compound; space group; theory; bulk modulus [GPa]
TmRhZrRuTe2; No. 160; r2SCAN+rVV10; 134
Th4C3; No. 221; DFT (PBEsol); 120